When ZnF2 adsorbed on the Mo(110) surface is calculated with detailed balance with unit sticking on RPBE//rev-vdW-DF2 (remark: the same calculation in rev-vdW-DF2 missed its lab check on binding energies; an adsorbate has partly split; some starts fell apart, so it may be short-lived), the lg(k_des/s⁻¹) at T = 200 °C is -4.2, the lg(k_des/s⁻¹) at T = 300 °C is -0.8 and the lg(k_des/s⁻¹) at T = 400 °C is 1.5.